DFT results

1. In3AlGa2Se6, sheet: DFT-PBE (remark: doubtful: the cell and its end members may not have kept one structure) energy of mixing from InGaSe2 and InAlSe2 as such sheets -2.936 meV/atom
2. In$_{3}$Al$_{2}$GaSe$_{6}$, 2D form: DFT-PBEsol (remark: doubtful: the cell and its end members may not have kept one structure) energy of mixing from InGaSe2 and InAlSe2 as such sheets -2.242 meV/atom